Computed values

[DFT-r2SCAN] half-Heusler ZrPtSn, (111) facet: surface energy σ = 1.71 J/m²